When NaZn3GaSe5 in P213 is calculated with r2SCAN+rVV10, the rigidity modulus is 25 GPa and the Young's modulus E is 64 GPa.

When PdBi2 in #205 is calculated with r²SCAN, the rigidity modulus is 17 GPa and the Young's modulus E is 48 GPa.

We ran r2SCAN+rVV10 on CoSbSe in Pbca and found that its rigidity modulus is 84 GPa and its Young's modulus E is 203 GPa.

We ran r²SCAN on CaPdIn2 in #63 and found that its rigidity modulus is 29 GPa and its Young's modulus E is 76 GPa.

When Fe8TiO14 in #146 is calculated with r2SCAN+U, the rigidity modulus is 86 GPa and the Young's modulus E is 225 GPa.

We ran r²SCAN on Ti3S in Cmcm and found that its rigidity modulus is 80 GPa and its Young's modulus E is 203 GPa.

We ran r²SCAN on Zr4Ge3Si5 in #119 and found that its rigidity modulus is 92 GPa and its Young's modulus E is 221 GPa.

When Mg2InVN4 in #121 is calculated with r2SCAN+rVV10, the rigidity modulus is 66 GPa and the Young's modulus E is 172 GPa.

We ran r²SCAN on Lu4Ni3Si2PI in #187 and found that its rigidity modulus is 37 GPa and its Young's modulus E is 98 GPa.

We ran r²SCAN on Na2Hf3N4 in #166 and found that its rigidity modulus is 41 GPa and its Young's modulus E is 106 GPa.

We ran r²SCAN on Ti2NbN3 in P4/nmm and found that its rigidity modulus is 167 GPa and its Young's modulus E is 425 GPa.

Experiment gives Ti3SnC2 (P63/mmc) a Young's modulus of 245 GPa (312 MAX phase, polycrystal, 298 K, nanoindentation). When Ti3SnC2 MAX phase in P63/mmc is calculated with r²SCAN, the rigidity modulus is 123 GPa and the Young's modulus E is 297 GPa.

When CuP3 in #122 is calculated with r²SCAN, the rigidity modulus is 64.5 GPa and the Young's modulus E is 160 GPa.

When Al2SbO5F in Pnma is calculated with r²SCAN, the rigidity modulus is 119 GPa and the Young's modulus E is 297 GPa.

When SrCaPd in Pnma is calculated with r²SCAN, the rigidity modulus is 13 GPa and the Young's modulus E is 35 GPa.

We ran r2SCAN+U on Mn3In3TiSbO12 in #146 and found that its rigidity modulus is 62 GPa and its Young's modulus E is 164 GPa.

When alpha-Pt2Si is calculated with r²SCAN, the rigidity modulus is 75 GPa and the Young's modulus E is 203 GPa.

When Ba6Ti5OS15 in #20 is calculated with r²SCAN, the rigidity modulus is 27 GPa and the Young's modulus E is 69 GPa.

When Cd16PdTe16 in #160 is calculated with r²SCAN, the rigidity modulus is 14 GPa and the Young's modulus E is 37 GPa.

We ran r²SCAN on La2SnO in #129 and found that its rigidity modulus is 31 GPa and its Young's modulus E is 81 GPa.

We ran r²SCAN on Hf4N in #164 and found that its rigidity modulus is 66 GPa and its Young's modulus E is 172 GPa.

We ran PBEsol on K2Y2PtTiO8 in #4 and found that its rigidity modulus is 45 GPa and its Young's modulus E is 118 GPa.

When NiFeHfTi2Mo18S41 in #1 is calculated with r²SCAN, the rigidity modulus is 29 GPa and the Young's modulus E is 73 GPa.

We ran r2SCAN+rVV10 on Y2CdSe4 in Cmc21 and found that its rigidity modulus is 30 GPa and its Young's modulus E is 79 GPa.

We ran r2SCAN+rVV10 on Co4Sb9As3 in #148 and found that its rigidity modulus is 71 GPa and its Young's modulus E is 174 GPa.

We ran r2SCAN+rVV10 on Sc5Bi3 in #193 and found that its rigidity modulus is 39 GPa and its Young's modulus E is 99 GPa.

We ran r2SCAN+rVV10 on Zn2Be8Se7S3 in #3 and found that its rigidity modulus is 53 GPa and its Young's modulus E is 131 GPa.

When Ba4Bi2RhIrO10 in #2 is calculated with r²SCAN, the rigidity modulus is 39 GPa and the Young's modulus E is 102 GPa.

When PmAlO3 in #167 is calculated with r²SCAN, the rigidity modulus is 129 GPa and the Young's modulus E is 320 GPa.

When Sc4Bi3Sb in Pm-3m is calculated with r2SCAN+rVV10, the rigidity modulus is 38 GPa and the Young's modulus E is 97 GPa.

When CsRbCa2HfNb2O10 in Pmc21 is calculated with r²SCAN, the rigidity modulus is 40 GPa and the Young's modulus E is 101 GPa.

When O3-NaScO2 in #166 is calculated with r²SCAN, the rigidity modulus is 79 GPa and the Young's modulus E is 194 GPa.